Computed values

compound  system  method  remark  result
amorphous ternary oxide containing indium and gallium in a mole ratio of 2 to 1  In atom (bonded to 5 O and 1 H; to 6 O without the defect; 1.92 Å from the defect) at an O vacancy holding one H (charge -1; as H on metal; the missing O was bonded to 2 In and 1 Ga; nearest metals In at 1.9 Å, In at 2.0 Å, Ga at 2.8 Å, In at 3.4 Å and In at 3.4 Å)  DFT (r2SCAN)  such values missed their lab check, which had only other elements; a learned potential made the glass; it may ionize in a larger cell; metals trap two of the electrons, and in HSE06 such forms are almost never as stable as charge +1; includes a lasting rearrangement of the glass  quadrupole coupling C_Q of ¹¹⁵In -176 MHz; field-gradient asymmetry η 0.83
amorphous ternary oxide containing indium and gallium in a mole ratio of 1 to 2  In atom (bonded to 5 O at 2.06 to 2.19 Å), defect-free, quenched sample 5  HSE06 on r2SCAN geometries  such values missed their lab check, which had only other elements; a learned potential made the glass  quadrupole coupling C_Q of ¹¹⁵In -179 MHz
amorphous In-Ga-Zn oxide (In:Ga:Zn = 3:2:1)  In atom (bonded to 6 O at 2.10 to 2.52 Å), defect-free, quenched sample 7  DFT (r2SCAN)  such values missed their lab check, which had only other elements; a learned potential made the glass; the sign means little, as η is near 1  quadrupole coupling C_Q of ¹¹⁵In -199 MHz; field-gradient asymmetry η 0.94
amorphous ternary oxide containing indium and zinc in a mole ratio of 5 to 1  In atom (bonded to 5 O and 1 H; to 5 O without the defect; 1.98 Å from the defect) at interstitial H (charge -1; as H on metal; nearest metals Zn at 1.7 Å, In at 2.0 Å, Zn at 2.5 Å, Zn at 3.2 Å and In at 3.3 Å)  DFT (r2SCAN)  such values missed their lab check, which had only other elements; a learned potential made the glass; usually not the lowest form at this charge  quadrupole coupling C_Q of ¹¹⁵In -130 MHz; field-gradient asymmetry η 0.23
amorphous InGaZnO_x (In/Ga/Zn molar ratio 4/1/1)  In atom (bonded to 5 O; 3.14 Å from the defect) at an O vacancy with one H 2.5 Å away (charge -1; as H on metal; the missing O was bonded to 4 In; the metals nearest to the vacant site are In at 1.9 Å, In at 2.0 Å, In at 2.0 Å, In at 2.4 Å and In at 3.7 Å)  LAK on r2SCAN geometries  such values missed their lab check, which had only other elements; a learned potential made the glass; the structure isn't a minimum in HSE06; it may ionize in a larger cell; metals trap two of the electrons, and in HSE06 such forms are almost never as stable as charge +1; includes a lasting rearrangement of the glass  quadrupole coupling C_Q of ¹¹⁵In 232 MHz
glassy In₂O₃  In atom (bonded to 6 O; 3.62 Å from the defect) at interstitial H (charge +1; as a hydroxyl; nearest metals In at 2.6 Å, In at 2.6 Å, In at 2.6 Å, In at 2.7 Å and In at 2.8 Å)  LAK on r2SCAN geometries  such values missed their lab check, which had only other elements; a learned potential made the glass  quadrupole coupling C_Q of ¹¹⁵In 168 MHz
amorphous InGaZnO_x (In/Ga/Zn molar ratio 3/1/2)  In atom (bonded to 5 O and 1 H; to 5 O without the defect; 2.10 Å from the defect) at an O vacancy holding two H (charge 0; as two H on metals; the missing O was bonded to 4 In; nearest metals In at 2.1 Å, In at 2.2 Å, In at 2.5 Å, In at 2.5 Å and Ga at 3.6 Å)  HSE06 on r2SCAN geometries  such values missed their lab check, which had only other elements; a learned potential made the glass  quadrupole coupling C_Q of ¹¹⁵In 220 MHz
amorphous ternary oxide containing indium and zinc in a mole ratio of 2 to 1  In atom (bonded to 6 O at 2.08 to 2.40 Å), defect-free, quenched sample 3  DFT (r2SCAN)  such values missed their lab check, which had only other elements; a learned potential made the glass  quadrupole coupling C_Q of ¹¹⁵In -139 MHz; field-gradient asymmetry η 0.34
amorphous InGaZnO_x (In/Ga/Zn molar ratio 3/1/1)  In atom (bonded to 5 O; 3.69 Å from the defect) at an O vacancy with one H 4.0 Å away (charge -1; as H on metal; the missing O was bonded to 2 In and 2 Zn; the metals nearest to the vacant site are Ga at 1.6 Å, In at 1.6 Å, Zn at 2.1 Å, Ga at 3.2 Å and Zn at 3.4 Å)  HSE06 on r2SCAN geometries  such values missed their lab check, which had only other elements; a learned potential made the glass; it may ionize in a larger cell; metals trap two of the electrons, and in HSE06 such forms are almost never as stable as charge +1  quadrupole coupling C_Q of ¹¹⁵In -244 MHz
amorphous InGaZnO_x (In/Ga/Zn molar ratio 2/1/3)  In atom (bonded to 5 O; to 6 O without the defect; 2.62 Å from the defect) at an O vacancy (charge 0; the missing O was bonded to 3 In; nearest metals In at 1.9 Å, In at 2.0 Å, In at 2.6 Å, Ga at 2.7 Å and Ga at 3.2 Å)  DFT (r2SCAN)  such values missed their lab check, which had only other elements; a learned potential made the glass  quadrupole coupling C_Q of ¹¹⁵In 262 MHz; field-gradient asymmetry η 0.57
amorphous In-Ga oxide (In:Ga = 3:1)  In atom (bonded to 6 O; 3.94 Å from the defect) at interstitial H (charge -1; as a hydroxyl; nearest metals In at 2.3 Å, In at 2.4 Å, In at 2.7 Å, In at 2.9 Å and In at 2.9 Å)  DFT (r2SCAN)  such values missed their lab check, which had only other elements; a learned potential made the glass; metals trap two of the electrons, and in HSE06 such forms are almost never as stable as charge +1  quadrupole coupling C_Q of ¹¹⁵In -294 MHz; field-gradient asymmetry η 0.35
amorphous ternary oxide containing indium and gallium in a mole ratio of 1 to 1  In atom (with a share of the trapped electrons; neighbours O at 2.11, 2.15, 2.15, 2.26 and 2.47 Å; nearest metal Ga at 3.06 Å; 2.13 Å from the defect) at an O vacancy (charge 0; the missing O was bonded to 3 In and 1 Ga; nearest metals Ga at 1.6 Å, In at 2.1 Å, In at 2.3 Å, In at 2.6 Å and In at 3.2 Å)  DFT (r2SCAN)  such values missed their lab check, which had only other elements; a learned potential made the glass  quadrupole coupling C_Q of ¹¹⁵In 176 MHz; field-gradient asymmetry η 0.66